First-principles data

formula & space group & theory & result \\
\hline
RbAg3HfSe4 & P-43m & r²SCAN+rVV10 & average volume per atom 31 A^3/atom \\
Al₃LaMg₉ & C2/m & r2SCAN & average net Bader charge per La atom 1.08 e; average net Bader charge per Mg atom 1.08 e; average net Bader charge per Al atom -3.37 e \\
C₂₂H₃₀Cl₄N₈Pd & P1̄ & r²SCAN+rVV10 & average volume per atom 10 A^3/atom \\
MgTi₂ & I4/mmm & r2SCAN & calculated band gap 0.0 eV \\
CuO₆Ta₂ & Imm2 & r²SCAN+U & size of the Ta NMR quadrupolar coupling CQ 1287 MHz; highest zero-field quadrupole resonance frequency of the Ta nuclei 274 MHz \\
ClH₂Na₃ & P3̄m1 & r²SCAN shifted to the HSE06 gap & static index of refraction (electronic only) 1.63; high-frequency dielectric constant ε∞ 2.66; n at 589 nm 1.67; long-wavelength birefringence 0.011; Δn at 589 nm 0.017; reciprocal dispersive power 23 \\
ZrCoSi3 & Cmmm & r2SCAN & average volume per atom 15 A^3/atom \\
Ca4AuGe3 & Pmm2 & r2SCAN & interband contribution to ε2 at 0.5 eV 16; interband contribution to ε2 at 0.75 eV 13; interband contribution to ε2 at 1 eV 14; interband contribution to ε2 at 1.25 eV 14; interband contribution to ε2 at 1.5 eV 13; interband contribution to ε2 at 2 eV 13 \\
NaO₈PdS₂ & C2/m & r2SCAN & conduction-band effective mass 2.10 m0 \\
Bi₃Cs₂ & Fmmm & r²SCAN+rVV10 & n(Cs 5p) per atom summed over filled states 6.0; Cs 5p-band center vs. EF (occupied states) -9.63 eV; n(Bi 6s) per atom summed over filled states 1.8; Bi 6s-band center vs. EF (occupied states) -10.57 eV; n(Bi 6p) per atom summed over filled states 3.6; Bi 6p-band center vs. EF (occupied states) -1.92 eV \\
Ba2PaNpO6 & Fm-3m & r2SCAN & Js 0.26 T; spin polarization P at the Fermi energy 100 % \\
ordered W₀.₂₅Mo₀.₇₅Te₀.₅Se₁.₅ & P6̄m2 & r²SCAN+rVV10 & average volume per atom 22 A^3/atom \\
Ca₄Pb₃Tl & P4/mmm & r2SCAN & average volume per atom 30 A^3/atom \\
Hf5TaRh4 & P4/mmm & r2SCAN & Drude plasma frequency 4.67 eV; vF,rms 4.74 ×10⁵ m/s; ρ0λ product 11.3 ×10⁻¹⁶ Ω m²; lowest plasma frequency ωp 2.09 eV; maximum Drude plasma frequency 5.53 eV; product of bulk resistivity and mean free path (ρ0λ) along the optimal axis 8.18 ×10⁻¹⁶ Ω m² \\
CSe₄Y₅ & I4/m & r2SCAN & main component Vzz of the EFG tensor at C 1.89 ×10²¹ V/m²; EFG asymmetry parameter η at the C site 0.00; main component Vzz of the EFG tensor at Se 3.01 ×10²¹ V/m²; EFG asymmetry parameter η at the Se site 0.33 \\
BaCu₂Ni₃ & P6/mmm & r2SCAN & volume-normalised absorption cross-section of a small spherical particle in water over 400–700 nm 16 μm²/μm³; volume-normalised absorption cross-section of a small spherical particle in water over 700–1350 nm 4.6 μm²/μm³ \\